A surface Hf atom (bonded to 6 O, and to N of the adsorbate; 1.1 Å below the adsorbate-free surface's top heavy atom) beside intact adsorbed HNMe2 on bare monoclinic HfO2(-111) (coverage 0.76 per nm²) was studied in PBEsol ΔSCF on r2SCAN+rVV10 geometries (remark: its lab check passed, but had no case like this; less sure for a transition metal in a compound), where its Hf 4f7/2 BE shift from the substrate signal equals 0.16 eV.